Calculated properties

Au3Si2Sr(100) surface in C2/m, monoclinic, thickness t = 7.3 Å; DFT (PBEsol); surface energy γ 0.8 J/m2
CdHg2Zn2Te5 in R3m, (010) surface, 6.7 Å film; mBEEF (remark: doubtful: it includes the strain energy of another functional's geometry); surface energy γ 0.2 J/m2
PdSnZr(100) surface in Pnma, orthorhombic, thickness t = 13.0 Å; vdW-DF2 (remark: doubtful: it includes the strain energy of another functional's geometry); surface energy γ 1.2 J/m2
AuBaSn(100) surface in Imm2, orthorhombic, thickness t = 4.9 Å; DFT (PBEsol); surface energy γ 0.7 J/m2
Be2LiNaP2(11-20) surface in P-3m1, trigonal, thickness t = 3.6 Å; PBEsol+D3(BJ) (remark: doubtful: it includes the strain energy of another functional's geometry); surface energy γ 1.1 J/m2
K2Cd3SnP4 in Cm, (010) surface, 6.4 Å film; optB88-vdW (remark: doubtful: it includes the strain energy of another functional's geometry); surface energy γ 0.6 J/m2
Mo2PtTi3(110) surface in P4/mmm, tetragonal, thickness t = 8.9 Å; r2SCAN meta-GGA; surface energy γ 2.3 J/m2
Ba2Ga3Si in P-6m2, (11-20) surface, 6.5 Å film; BLYP (remark: doubtful: it includes the strain energy of another functional's geometry); surface energy γ 0.5 J/m2
AcBLi2S4(100) surface in I-42m, tetragonal, thickness t = 15.8 Å; PET-MAD-S 1.6 (machine-learned potential); surface energy γ 0.7 J/m2
CaSn2Bi2 in R-3m, (0001) surface, 8.9 Å film; PET-OMAD-S (machine-learned potential); surface energy γ 0.3 J/m2
Au5Cu(10-10) surface in P-62m, hexagonal, thickness t = 4.2 Å; r2SCAN meta-GGA; surface energy γ 1.2 J/m2
Cu4Si(110) surface in I4/m, tetragonal, thickness t = 4.0 Å; DFT (PBEsol); surface energy γ 1.9 J/m2